Computed values

Formula & Space group & System & Functional & Remark & Top optical phonon [cm⁻¹] \\
\hline
Ti2CdI4 & C2/m & - & PET-OMat-S (machine-learned potential) & doubtful: it relaxed to a cell whose proportions differ from the given one's by over 8%; without LO-TO splitting & 262 \\
rhombohedral AlPt$_4$Nb$_2$Ti & R-3m & - & PET-OMat-S (machine-learned potential) & without LO-TO splitting & 404 \\
trigonal Pb$_3$Ga$_3$Au$_4$ & P3m1 & - & PET-OMAD-S (machine-learned potential) & without LO-TO splitting & 163 \\
tetragonal Co$_3$Ni & P4/nmm & - & EAM (force field) & without LO-TO splitting & 317 \\
trigonal Ag$_2$Li$_7$ & P-31m & - & MACE-MPA-0 (machine-learned potential) & without LO-TO splitting & 353 \\
trigonal Sr$_2$SeI$_2$ & P-3m1 & - & PET-OMat-S+D3(BJ) (machine-learned potential) & without LO-TO splitting & 167 \\
triclinic C$_{20}$H$_{10}$N$_2$ & P-1 & at a pressure of 2 GPa & PET-OMat-S+D3(BJ) (machine-learned potential) & without LO-TO splitting & 3189 \\
hexagonal BaKGeO$_3$F & P-6m2 & - & SevenNet-0 (machine-learned potential) & without LO-TO splitting & 768 \\
tetragonal Sn$_4$ZnPt$_3$La$_2$ & P-4m2 & - & SevenNet-l3i5 (machine-learned potential) & without LO-TO splitting & 189 \\
BaSrAu3Pb4As & Pmm2 & - & GGA-PBEsol & without LO-TO splitting & 137 \\
UCoGa5 & P4/mmm & +2% uniaxial strain along [001] & r²SCAN & without LO-TO splitting & 260 \\
Pd2NiGa & P4/mmm & - & GGA-PBEsol & without LO-TO splitting & 237 \\